According to r2SCAN, Ta_La in fergusonite lanthanum niobate (space group C2/c, #15) (on 1 of 4 sublattice sites) has a total spin moment ms of the cell of 2 μ_B and a largest local magnetic moment (spin contribution) of 0.503 μ_B.

At the HSE06 level, the (101) facet of V8W (space group I4/mmm, #139) (d_slab = 11.3 Å) shows a work function φ of 3.81 eV.

According to MS-PBEl, the (100) facet of IrIn (space group C2/m, #12) (d_slab = 17.4 Å) (remark: doubtful: the cells may differ in a second way, such as a distortion that only some of them made, so their differences needn't come from the stated change) has a density of states within about 0.2 eV of the Fermi energy of 0.755 states/eV per atom.

According to PBEsol, Zr_Bi^{×} in Zr6GaBi2 (space group P-62m, #189) (27 atoms per supercell) has a density of states within about 0.4 eV of the Fermi energy of 0.744 states/eV per atom.

According to PBEsol, the (10-10) facet of RbKNaSb (space group P-3m1, #164) (d_slab = 14.6 Å) has an ionization energy of 1.68 eV.

According to HISS, Hf substituting for Ti (5-fold site) in Ti2Ge (space group P4/nmm) (1 in 16) has a density of states within about 0.4 eV of the Fermi energy of 0.595 states/eV per atom.

At the PBEsol level, V_Cu^{×} (site 3 of 4) in IrCu7 (space group P4/mmm, #123) (copper-rich, 32 atoms/cell) shows a formation enthalpy of 1.55 eV.

According to r²SCAN0, CsRb2Au3SbAs (space group Cm, #8) (remark: doubtful: it includes the strain energy of another functional's geometry) has an enthalpy of mixing ΔH_mix from the R-3m end members CsRb2Au3Sb2 and CsRb2Au3As2 of 1.029 meV per atom.

According to mTASK, V2MoFe (space group Fm-3m, #225) has a computed energy band gap of 0.00 eV.

At the HSE06 level, Si_Ge (9-fold site) in Zr5Ge3 (space group Fmmm, #69) (on 1 of 12 sublattice sites) shows a density of states within about 0.4 eV of the Fermi energy of 0.678 states/eV per atom.

According to r2SCAN, the (100) facet of Cu2InSn (space group Pmmn, #59) (d_slab = 8.2 Å) has a specific surface energy of 0.97 J m-2.

According to HSE06, the (110) facet of ordered Mg2.5Zn0.5Ga2 (space group P4/mmm, #123) (d_slab = 4.7 Å) has a computed energy band gap of 0.00 eV.

According to HISS, SrCa2Ga2 (space group P4/mbm, #127) has a density of states within about 0.4 eV of the Fermi energy of 0.538 states/eV per atom.

At the PBEsol level, a (11-20) slab of ordered InP0.75As0.25 (~10 Å thick ({110} of the parent cubic lattice)) shows a lattice constant a of 7.262 Å, a unit-cell parameter b of 13.91 Å, an average distance from each atom to its closest neighbor of 2.540 Å and a vertical height h between the lowest and highest atoms of 9.153 Å.

According to HSE06+D3(BJ), ordered HfSe1.5Te0.5 (space group P2/m, #10) has a computed energy separation between the highest filled and lowest empty states of 0.000 eV.

At the r2SCAN level, Cr4AgZnTe8 (space group F-43m, #216) shows a net spin moment of 0.83 μ_B/atom.

According to r2SCAN, In_Fe in cubic BaFeO3 (space group Pm-3m, #221) (on 1 of 8 sublattice sites) has a lattice constant a of 3.968 Å, a ⟨dNN⟩ (dopant site, 6-fold coordination) of 2.142 Å and a relative variation of the volume per atom of 2.271 %.

At the r2SCAN level, Ni substituting for Cu in Cu2CdSnSe3Te (space group Cm) (12.5% Ni) shows a lattice constant a of 8.435 Å, a unit-cell parameter b of 8.389 Å, a c lattice constant of 7.188 Å, a ⟨dNN⟩ (dopant site, 4-fold coordination) of 2.438 Å and a relative variation of the volume per atom of -0.115 %.

According to SevenNet-0 (machine-learned potential), CuClI (space group P-1, #2) has a formation energy per atom of -0.43 eV per atom.

At the HSE06 level, the (110) facet of scandium niobate (space group C2/m, #12) (d_slab = 3.7 Å) shows an electron affinity of 2.42 eV.

According to GFN1-xTB (tight binding), B4PN3 (space group Imm2, #44) has a me* of 0.83 m_0.

According to PBEsol, the (11-20) facet of PtNiF2 (space group R-3m, #166) (d_slab = 4.2 Å) has a density of states within about 0.2 eV of the Fermi energy of 1.153 states/eV per atom and a largest local magnetic moment (spin contribution) of 1.677 μ_B.

According to MACE-MPA-0 (machine-learned potential), Ni5Cu3Au (space group Imm2, #44) has a formation energy per atom of 0.05 eV per atom.

According to SCAN, the (11-20) surface of RbIrTe2 (space group R-3m) (4.1 Å film) (remark: doubtful) has a work function φ of 3.43 eV.